HgSnSe (space group Cmme)
functional: HSE06+D3
magnetic moment per atom: 0.00 μB per atom

KLaTe2 (space group R-3m)
functional: HSE06
calculated bandgap energy: 2.25 eV

(101)-oriented GdMnAl4 surface (space group Pmma)
functional: r2SCAN
work function Φ: 3.71 eV

Ti5Ir (space group Cmmm)
functional: r2SCAN
bulk modulus: 137 GPa

MgCoGa2 (space group Cmcm)
functional: r2SCAN
modulus of elasticity in shear: 37 GPa
Young's modulus of elasticity: 97 GPa

(11-20)-oriented HfNi6Si4 surface (space group R-3m), NM calculation
functional: PBEsol
work function Φ: 4.80 eV

(210)-oriented Cr surface (space group Pm-3n), NM calculation
functional: r2SCAN
work function Φ: 4.45 eV
experiment: Cr (Im-3m): work function 4.44 eV (photoelectric)

ErY7Ta24N48 (space group Cm)
functional: r2SCANh
volumetric mass density: 10.68 g/cm^3
energy relative to competing phases: 58 meV per atom

Ni3B (space group Pnma), point defect Cl_i
functional: r2SCAN
remark: with one B atom pushed out of its site, with the framework broken
single-atom chlorine binding energy in the host: -3.55 eV

AgHg2InS4 (space group I-4)
functional: HSE06
calculated bandgap energy: 0.90 eV

Ba3Mo2O9 (space group R-3c)
functional: G0W0 with the Bethe-Salpeter equation (from r2SCAN)
calculated optical band gap (G0W0-BSE): 3.50 eV
lowest G₀W₀-BSE excitation energy at Q = 0: 3.55 eV
calculated electron–hole binding energy counted in the optical gap E_opt: 1.28 eV

Sc2ZrBC3 (space group P4/mmm), no spin
functional: r2SCAN
volumetric mass density: 4.43 g/cm^3
E_coh: 6.90 eV per atom
DOS at EF: 0.275 per eV per atom